## NbMoN [No. 129], -2% biaxial strain in the (001) plane
PBEsol+DMFT results
largest screened d-shell local moment in the paramagnetic phase: 0.066 μB
largest instantaneous d-shell magnetic moment: 1.722 μB
m*/m_band: 1.094